Computed values

At the DFT-LDA level, MoNiCu2 in #99 (remark: doubtful: the average over energy may be far from the value at the Fermi level itself, and can even change the other way) shows a near-Fermi-level density of states (DOS, window half-width ≈ 0.2 eV) of 0.648 states/eV per atom.
According to DFT (PBEsol), ZrCoZn in #63 has a near-Fermi-level density of states (DOS, window half-width ≈ 0.2 eV) of 0.588 states/eV per atom, a polycrystalline shear modulus in the Voigt-Reuss-Hill approximation of 69.17 GPa, a Hill-averaged Young's modulus of 180.8 GPa, a Voigt-Reuss-Hill Poisson ratio ν_VRH of 0.307, a longitudinal sound speed in the polycrystalline material of 5.561 km/s and a v_t (polycrystal) of 2.935 km/s.
At the DFT (r2SCAN) level, SiGe4C in P3m1 (at 1.5 GPa) shows a near-Fermi-level density of states (DOS, window half-width ≈ 0.2 eV) of 0.071 states/eV per atom.
In the lab, unstrained CoPt3 (Cu3Au type, Pm-3m) shows an ordered moment of 1.64 μB (for Co, atomically ordered). At the mBEEF level, CoPt3 in #12 (biaxially strained by +2.4% in the (001) plane) shows a near-Fermi-level density of states (DOS, window half-width ≈ 0.2 eV) of 1.020 states/eV per atom, an average v_F of 3.519 10⁵ m/s, an electron spin polarization in an energy window around E_F of -28.13 % and a largest single-site spin moment (m_max) of 2.228 Bohr magnetons.
At the vdW-DF-cx level, Cd3SnS2Se2 in #65 (keeping the Pb3SnS2Se2 lattice) shows a near-Fermi-level density of states (DOS, window half-width ≈ 0.2 eV) of 0.163 states/eV per atom.
According to hybrid DFT (HSE06), Ti2InGa in P4/mmm has a near-Fermi-level density of states (DOS, window half-width ≈ 0.2 eV) of 0.487 states/eV per atom and an average v_F of 4.327 10⁵ m/s.
According to DFT-LDA, FeCu4S4 in #121 (+3% strain along [001], no Poisson relaxation) has a near-Fermi-level density of states (DOS, window half-width ≈ 0.2 eV) of 0.396 states/eV per atom, an electron spin polarization in an energy window around E_F of 77.01 % and a largest single-site spin moment (m_max) of 2.901 Bohr magnetons.
According to HISS, Mg6AlSn in #38 (remark: doubtful: the k-mesh, or the interpolation on it, may be too coarse) has a near-Fermi-level density of states (DOS, window half-width ≈ 0.2 eV) of 0.330 states/eV per atom.
According to DFT (r2SCAN), TiZnBi in I4/mmm (+3.6% shear strain between [110] and [001]) has a near-Fermi-level density of states (DOS, window half-width ≈ 0.2 eV) of 0.568 states/eV per atom, an E_strain of 3.788 meV atom⁻¹ and a shearing stress (τ) of 1.648 GPa.
At the DFT (r2SCAN) level, Ga2C in #164 (keeping the Al2C lattice) shows a near-Fermi-level density of states (DOS, window half-width ≈ 0.2 eV) of 0.239 states/eV per atom, an average v_F of 6.920 10⁵ m/s, a Drude plasma energy ħω_p averaged over directions of 5.889 eV, a Drude plasma frequency for light polarized in the basal plane of 6.045 eV, an intraband plasma frequency ω_p (E ∥ c) of 5.562 eV and a directionally averaged resistivity–mean free path product of 13.10 10⁻¹⁶ Ω m².
According to DFT (r2SCAN), TaAu in #123 (keeping the TaPt lattice) has a near-Fermi-level density of states (DOS, window half-width ≈ 0.2 eV) of 0.604 states/eV per atom and an average v_F of 6.885 10⁵ m/s.
At the SCAN+rVV10 level, La2NiSi in #160 shows a near-Fermi-level density of states (DOS, window half-width ≈ 0.2 eV) of 0.622 states/eV per atom and an average v_F of 2.986 10⁵ m/s.
At the HISS level, AgLa2Y in #119 (keeping the MgLa2Y lattice) (remark: doubtful: the average over energy may be far from the value at the Fermi level itself, and can even change the other way) shows a near-Fermi-level density of states (DOS, window half-width ≈ 0.2 eV) of 1.428 states/eV per atom.
According to vdW-DF2, VMo2S5Se in P3m1 has a near-Fermi-level density of states (DOS, window half-width ≈ 0.2 eV) of 0.217 states/eV per atom, an electron spin polarization in an energy window around E_F of -68.16 % and a largest single-site spin moment (m_max) of 0.902 Bohr magnetons.
According to HSEsol+SOC, Ti5Nb in #189 has a near-Fermi-level density of states (DOS, window half-width ≈ 0.2 eV) of 0.959 states/eV per atom.
According to DFT (r2SCAN), VPt3Zn2 in #123 has a near-Fermi-level density of states (DOS, window half-width ≈ 0.2 eV) of 0.502 states/eV per atom.
At the AM05 level, PdAu5 in Cmmm (on the lattice of NiAu5) shows a near-Fermi-level density of states (DOS, window half-width ≈ 0.2 eV) of 0.300 states/eV per atom.
At the DFT (r2SCAN) level, CaZn2GaAl in #44 shows a near-Fermi-level density of states (DOS, window half-width ≈ 0.2 eV) of 0.346 states/eV per atom, a Drude plasma energy ħω_p averaged over directions of 6.016 eV and a directionally averaged resistivity–mean free path product of 12.07 10⁻¹⁶ Ω m².
According to BLYP, Hf2Ga in #139 has a near-Fermi-level density of states (DOS, window half-width ≈ 0.2 eV) of 0.464 states/eV per atom and an average v_F of 5.083 10⁵ m/s.
According to vdW-DF2, Co2AlGe2 in #164 (biaxially strained by -1% in the (0001) plane) has a near-Fermi-level density of states (DOS, window half-width ≈ 0.2 eV) of 0.396 states/eV per atom, an E_strain of 1.432 meV atom⁻¹ and an average in-plane stress (tensile positive) of -1.498 GPa.
According to rSCAN, BaLaCu2Sb2 in #164 has a near-Fermi-level density of states (DOS, window half-width ≈ 0.2 eV) of 0.507 states/eV per atom.
According to DFT (PBEsol), LaIrGa3 in #107 has a near-Fermi-level density of states (DOS, window half-width ≈ 0.2 eV) of 0.578 states/eV per atom.
At the DFT (PBEsol) level, V3O4 in #139 (keeping the Ti3O4 lattice) (remark: doubtful) shows a near-Fermi-level density of states (DOS, window half-width ≈ 0.2 eV) of 0.881 states/eV per atom, an electron spin polarization in an energy window around E_F of 27.91 % and a largest single-site spin moment (m_max) of 1.328 Bohr magnetons.
At the hybrid DFT (HSE06) level, V2Pd in #129 (at 2 GPa) shows a near-Fermi-level density of states (DOS, window half-width ≈ 0.2 eV) of 0.610 states/eV per atom.